Relaxed structures from a DFT study of these cases:
- cleavage on the (001) plane of NiGe (Pnma); MnP-type structure, axes b < a < c
- the (001) surface of NiGe (Pnma); MnP-type structure, axes b < a < c, cut between atomic planes 1.00 Å apart, with Ge outermost on both sides

They can include metastable forms, forms that only their symmetry keeps from distorting, and reference structures, such as a clean host or a free molecule. Many lattices were held, and may come from another functional. Learned potentials proposed many of the starting structures, and made any amorphous part.

The crystal (NiGe), relaxed in r2SCAN with the lattice free:
{"group": "Pnma", "cell": {"a": 5.311, "b": 3.453, "c": 5.795}, "sites": [["Ge", "4c", 0.1901, 0.25, 0.5863], ["Ni", "4c", 0.0053, 0.25, 0.192]]}

A slab (12 Ge and 12 Ni atoms), relaxed in r2SCAN with the first 6 atoms held:
24
Lattice="3.4533 0 0 0 5.3107 0 0 0 31.8" pbc="T T F"
Ge 2.59 3.665 13.942
Ge 0.863 1.646 14.942
Ni 2.59 0.028 15.555
Ni 2.59 2.684 16.227
Ge 0.863 4.301 16.84
Ge 2.59 1.01 17.839
Ge 2.59 4.192 7.394
Ni 0.863 3.758 8.747
Ge 0.863 1.505 9.044
Ni 2.59 0.035 9.68
Ni 2.59 2.667 10.372
Ge 0.863 4.288 11.06
Ge 2.59 1.019 11.977
Ni 0.863 2.619 12.668
Ni 0.863 5.292 13.307
Ni 0.863 2.636 18.475
Ni 0.863 5.274 19.114
Ge 2.59 3.675 19.804
Ge 0.863 1.633 20.722
Ni 2.59 0.011 21.41
Ni 2.59 2.69 22.102
Ge 0.863 4.16 22.738
Ni 0.863 1.103 23.034
Ge 2.59 1.537 24.388

A slab (12 Ge and 12 Ni atoms), relaxed in r2SCAN with the first 6 atoms held:
24
Lattice="3.4533 0 0 0 5.3107 0 0 0 30.5" pbc="T T F"
Ge 2.59 1.01 13.657
Ni 0.863 2.627 14.27
Ni 0.863 5.282 14.942
Ge 2.59 3.665 15.555
Ge 0.863 1.646 16.555
Ni 2.59 0.028 17.168
Ni 2.59 4.132 7.534
Ge 2.59 1.18 7.707
Ni 0.863 2.631 8.49
Ni 0.863 5.298 9.01
Ge 2.59 3.691 9.784
Ge 0.863 1.601 10.682
Ni 2.59 0.037 11.394
Ni 2.59 2.67 12.015
Ge 0.863 4.291 12.656
Ni 2.59 2.688 17.824
Ge 0.863 4.305 18.465
Ge 2.59 1.015 19.457
Ni 0.863 2.622 20.074
Ni 0.863 0.045 20.734
Ge 2.59 3.704 21.24
Ge 0.863 1.795 22.507
Ni 2.59 0.142 22.69
Ge 0.863 4.213 23.593

A slab (12 Ge and 12 Ni atoms), relaxed in r2SCAN with the first 6 atoms held:
24
Lattice="3.4533 0 0 0 5.3107 0 0 0 28.9" pbc="T T F"
Ni 2.589 0.027 12.656
Ni 2.589 2.682 13.328
Ge 0.863 4.299 13.941
Ge 2.589 1.008 14.941
Ni 0.863 2.625 15.554
Ni 0.863 5.281 16.225
Ge 0.863 1.649 6.281
Ni 2.589 0.137 7.002
Ni 2.589 2.67 7.534
Ge 0.863 4.262 8.033
Ge 2.589 1.039 9.175
Ni 0.863 2.642 9.764
Ni 0.863 5.282 10.428
Ge 2.589 3.674 11.029
Ge 0.863 1.645 12.038
Ge 2.589 3.662 16.844
Ge 0.863 1.633 17.852
Ni 2.589 0.026 18.453
Ni 2.589 2.665 19.118
Ge 0.863 4.268 19.706
Ge 2.589 1.046 20.849
Ni 0.863 2.638 21.348
Ni 0.863 5.17 21.88
Ge 2.589 3.659 22.601

The crystal (NiGe), relaxed in PBEsol with the lattice free:
{"group": "Pnma", "cell": {"a": 5.313, "b": 3.452, "c": 5.728}, "sites": [["Ge", "4c", 0.1886, 0.25, 0.5891], ["Ni", "4c", 0.0071, 0.25, 0.1889]]}

The crystal (NiGe), relaxed in RPBE with the lattice free:
{"group": "Pnma", "cell": {"a": 5.435, "b": 3.527, "c": 5.887}, "sites": [["Ge", "4c", 0.1896, 0.25, 0.5881], ["Ni", "4c", 0.0056, 0.25, 0.1904]]}

A slab (24 Ge and 24 Ni atoms), relaxed in r2SCAN with the first 12 atoms held:
48
Lattice="0 5.3107 0 -6.9065 0 0 0 0 28.9" pbc="T T F"
Ni -4.317 0.028 12.658
Ni -0.863 0.028 12.658
Ni -4.317 2.684 13.329
Ni -0.863 2.684 13.329
Ge -6.043 4.301 13.942
Ge -2.59 4.301 13.942
Ge -4.317 1.01 14.942
Ge -0.863 1.01 14.942
Ni -6.043 2.627 15.555
Ni -2.59 2.627 15.555
Ni -6.043 5.282 16.227
Ni -2.59 5.282 16.227
Ge -6.043 1.653 6.286
Ge -2.59 1.653 6.286
Ni -4.317 0.143 7.005
Ni -0.863 0.143 7.005
Ni -4.317 2.674 7.538
Ni -0.863 2.674 7.538
Ge -6.043 4.268 8.038
Ge -2.59 4.268 8.038
Ge -4.317 1.044 9.178
Ge -0.863 1.044 9.178
Ni -6.043 2.648 9.766
Ni -2.59 2.648 9.766
Ni -6.043 5.285 10.43
Ni -2.59 5.285 10.43
Ge -4.317 3.676 11.032
Ge -0.863 3.676 11.032
Ge -6.043 1.648 12.04
Ge -2.59 1.648 12.04
Ge -4.317 3.663 16.844
Ge -0.863 3.663 16.844
Ge -6.043 1.634 17.852
Ge -2.59 1.634 17.852
Ni -4.317 0.026 18.454
Ni -0.863 0.026 18.454
Ni -4.317 2.663 19.118
Ni -0.863 2.663 19.118
Ge -6.043 4.267 19.706
Ge -2.59 4.267 19.706
Ge -4.317 1.042 20.846
Ge -0.863 1.042 20.846
Ni -6.043 2.637 21.346
Ni -2.59 2.637 21.346
Ni -6.043 5.168 21.879
Ni -2.59 5.168 21.879
Ge -4.317 3.658 22.598
Ge -0.863 3.658 22.598

A slab (24 Ge and 24 Ni atoms), relaxed in r2SCAN with the first 12 atoms held:
48
Lattice="3.4533 -5.3107 0 3.4533 5.3107 0 0 0 28.9" pbc="T T F"
Ni 2.59 0.028 12.658
Ni 6.043 0.028 12.658
Ni 2.59 -2.627 13.329
Ni 2.59 2.684 13.329
Ge 0.863 -1.01 13.942
Ge 4.317 -1.01 13.942
Ge 2.59 1.01 14.942
Ge 6.043 1.01 14.942
Ni 4.317 -2.684 15.555
Ni 4.317 2.627 15.555
Ni 0.863 -0.028 16.227
Ni 4.317 -0.028 16.227
Ge 4.317 -3.672 6.328
Ge 4.317 1.639 6.328
Ni 2.59 0.133 7.003
Ni 6.043 0.133 7.003
Ni 2.59 -2.641 7.551
Ni 2.59 2.669 7.551
Ge 0.863 -1.049 8.033
Ge 4.317 -1.049 8.033
Ge 2.59 1.033 9.18
Ge 6.043 1.033 9.18
Ni 4.317 -2.664 9.766
Ni 4.317 2.647 9.766
Ni 0.863 -0.03 10.431
Ni 4.317 -0.03 10.431
Ge 2.59 -1.637 11.033
Ge 2.59 3.674 11.033
Ge 4.317 -3.664 12.04
Ge 4.317 1.647 12.04
Ge 2.59 -1.647 16.844
Ge 2.59 3.664 16.844
Ge 4.317 -3.674 17.852
Ge 4.317 1.637 17.852
Ni 2.59 0.03 18.453
Ni 6.043 0.03 18.453
Ni 2.59 -2.647 19.119
Ni 2.59 2.664 19.119
Ge 0.863 -1.033 19.704
Ge 4.317 -1.033 19.704
Ge 2.59 1.049 20.851
Ge 6.043 1.049 20.851
Ni 4.317 -2.669 21.334
Ni 4.317 2.641 21.334
Ni 0.863 -0.133 21.882
Ni 4.317 -0.133 21.882
Ge 2.59 -1.639 22.556
Ge 2.59 3.672 22.556

A slab (24 Ge and 24 Ni atoms), relaxed in r2SCAN with the first 12 atoms held:
48
Lattice="3.4533 -5.3107 0 3.4533 5.3107 0 0 0 28.9" pbc="T T F"
Ni 2.59 0.028 12.658
Ni 6.043 0.028 12.658
Ni 2.59 -2.627 13.329
Ni 2.59 2.683 13.329
Ge 0.863 -1.01 13.942
Ge 4.316 -1.01 13.942
Ge 2.59 1.009 14.942
Ge 6.043 1.009 14.942
Ni 4.316 -2.684 15.555
Ni 4.316 2.627 15.555
Ni 0.863 -0.029 16.227
Ni 4.316 -0.029 16.227
Ge 4.313 1.332 6.263
Ge 4.313 -3.484 6.36
Ni 2.425 0.124 6.977
Ni 6.2 0.123 6.977
Ni 2.414 -2.66 7.493
Ni 2.759 2.651 7.494
Ge 4.313 -1.099 7.863
Ge 0.86 -1.036 8.179
Ge 2.597 1.038 9.159
Ge 6.03 1.038 9.158
Ni 4.313 -2.643 9.709
Ni 4.315 2.607 9.803
Ni 0.859 -0.029 10.429
Ni 4.314 -0.027 10.426
Ge 2.603 -1.639 11.031
Ge 2.572 3.672 11.028
Ge 4.316 -3.66 12.032
Ge 4.316 1.637 12.052
Ge 2.59 3.673 16.833
Ge 2.59 -1.651 16.853
Ge 4.302 -3.673 17.854
Ge 4.334 1.638 17.857
Ni 2.594 0.028 18.456
Ni 6.045 0.026 18.458
Ni 2.591 2.703 19.081
Ni 2.593 -2.668 19.175
Ge 0.855 -1.039 19.725
Ge 4.33 -1.039 19.726
Ge 2.592 1.035 20.705
Ge 6.046 1.098 21.021
Ni 4.491 -2.651 21.391
Ni 4.147 2.659 21.39
Ni 1.028 -0.124 21.907
Ni 4.159 -0.123 21.907
Ge 2.593 -1.828 22.525
Ge 2.593 3.978 22.622
